Calculated properties

We ran PBEsol (partly with r2SCAN force constants) + T-matrix and Boltzmann transport on the Nb$_{\mathrm{Ga}}$ defect in ZnInGaO$_4$ (R3m, no. 160) (ordered approximant, net defect charge +2 e, 1×10²⁶ defects/m³, e-ph scattering omitted) (remark: the same calculation in r2SCAN missed its lab check on dopants that give free carriers; the defect's scattering is probably a little low; the real, disordered material conducts heat much less well) and found that its κ$_{lat}$ perpendicular to c at 300 K is 22.5 W/(m K) and its lattice thermal conductivity along the c axis at 300 K is 17.4 W/(m K).